Calculated properties

formula  case  functional  remark  result
initially bare monoclinic WO3(001), after adsorbing 3.7 HF per nm²  removal of one surface atom as WO2F2(g), 1.08 nm² cell  rev-vdW-DF2//r²SCAN+rVV10  not checked against measurements; an upper bound  removal energy (at the easiest site found, with any ligands taken from the surface) 3.56 eV
F-43m 3C-SiC with 1.56% Be occupancy of the Si site (7.6×10²⁰ cm⁻³)  periodic dopant array, charge state q = 0, cell fixed to the undoped r2SCAN lattice, local symmetry 3m, no SOC  r²SCAN  not checked against measurements; another form is close in energy, and other methods may prefer it  magnetic moment per dopant 1.09 μB; magnetic moment on Be 0.03 μB; magnetic moment on Be's neighbors 0.42 μB
the gas-phase insertion Ru(CH3)Cp(CO)2 + SiF2 → Ru(SiF2CH3)Cp(CO)2  -  ωB97X-D3(BJ)  -  transition-state entropy at 298 K and 1 bar (relative to the separated reactants, singlet path, step 1 of 2) -168.0 J/(mol K); zero-point contribution to the transition-state enthalpy (relative to the separated reactants, singlet path, step 1 of 2) 1.9 kJ/mol
SiO2-covered 4H-SiC(1-100)  O atom (bonded to 1 C at 1.56 Å and 2 Si at 1.71 to 1.76 Å; 1.8 Å from the defect's centre; 0.8 Å into the amorphous SiO2 from the interface) at a Si dangling bond (backed by three C) (charge +1; 0.6 Å into the 4H-SiC from the interface) in a stack  PBEsol ΔSCF on HSE06 geometries  atoms' shifts narrowly missed their lab check; one small model of the interface  core-level O 1s binding-energy shift (relative to the same atom without the defect) 2.32 eV; initial-state part of the O 1s shift (relative to the same atom without the defect) 2.81 eV; final-state (screening) part of the O 1s shift (relative to the same atom without the defect) -0.49 eV